[SevenNet-0+D3(BJ) (machine-learned potential)] NbIO4F2 [P1]: incompressibility = 20 GPa